compound & symmetry & theory & result \\
\hline
monoclinic Rb$_{2}$Pt(SeO$_{3}$)$_{2}$ & C2/m & r²SCAN+rVV10 & m*$_{DOS}$ (electrons) 3.2 m_0; electron effective density of states (Nc) at 300 K 1.5e+20 cm^-3; gap to the next-higher conduction band 0.98 eV; hole mass 7.8 m_0; m$_{h}$* (DOS) 15 m_0; effective density of states at the valence band edge at 300 K 1.5e+21 cm^-3 \\
K2MoBrCl6 & P1 & r²SCAN+U+rVV10 & m*$_{DOS}$ (electrons) 4.9 m_0; electron effective density of states (Nc) at 300 K 2.7e+20 cm^-3; ΔE to next CB (same spin) 0.12 eV; energy distance to the bottom of the conduction band of opposite spin 1.40 eV; hole mass 2.6 m_0; m$_{h}$* (DOS) 2.0 m_0 \\